Computed values

monoclinic ZrO<sub>2</sub> (P2<sub>1</sub>/c, No. 14), Cl<sub>O</sub>-N<sub>O</sub> pair, charge -1, spin 1/2, on the O site with 4 Zr at a mean 2.21 Å and the O site with 3 Zr at a mean 2.09 Å, about C1 symmetry, nucleus: Zr with 7 O at 2.06 to 2.30 Å, 5.56 Å from the atom with the most spin / HSE (remark: hardly checked against measurements for such a metal; much of the isotropic part may be the PAW potential's error; the isotropic part is numerically unsure by about 3 MHz; the orbital term is left out, and may be large; the isotropic part lacks core polarization) / principal ⁹¹Zr hyperfine value (smallest in size): -4.71 MHz / principal ⁹¹Zr hyperfine value (middle in size): -5.49 MHz / principal ⁹¹Zr hyperfine value (largest in size): -5.82 MHz